## alpha-MgO4S
r²SCAN results
ν of the strongest IR band: 1036 cm^-1
maximum IR mode intensity: 895 km/mol
sum of IR intensities: 3711 km/mol
highest polar longitudinal optical phonon frequency: 1301 cm^-1